- alpha-cristobalite SiO₂ (101) surface carrying 4.9 × 10¹⁴ single silanols/cm², band of the symmetric C-H stretch of CH3 bonded to N (mixed with the C-H stretch of CH3 bonded to N; 6 modes per cell) at the reacting site after the step Hf-O-H* + Hf(NMe2)4 → Hf-O-Hf(NMe2)3* + HNMe2 (earlier: HfCl4 binds at O-H and loses Cl as HCl, then H2O replaces the grafted group's Cl with OH, releasing HCl (three times)), simulation cell of 1.6 nm²: rev-vdW-DF2 (remark: the product may have lower forms) average bond length for the stretching mode 1.110 Å